Computed values

MgAs₄O₈ (P-1, No. 2) by HSE06 hybrid DFT => average nearest-neighbor distance ⟨d_NN⟩ 1.828 angstrom, unit-cell parameter a 5.680 angstrom, unit-cell edge length b 5.930 angstrom, average As-site bond length (6 nearest neighbors) 2.290 angstrom
MgFePdPt (Pmm2) by r2SCAN meta-GGA => ρ 10.76 g/cm³, average nearest-neighbor distance ⟨d_NN⟩ 2.671 angstrom, unit-cell parameter a 3.549 angstrom, unit-cell edge length b 11.41 angstrom, cell length c 5.819 angstrom
In3AlSb4 (P4/mmm) by MS-B86bl (remark: doubtful) => average DOS within approximately ±0.2 eV of the Fermi level 0.520 states/eV per atom
Ag5Si3 (C2/m) by r2SCAN meta-GGA => formation energy per atom 0.3 eV per atom